We ran DFT (LDA) on CuCo4IrMoW [Pm, #6] (remark: doubtful: it includes the strain energy of another functional's geometry) and found that its ΔH_mix relative to WMoIrCo5 (Amm2) and WMoIrCu5 (Amm2) is 10.01 meV atom⁻¹.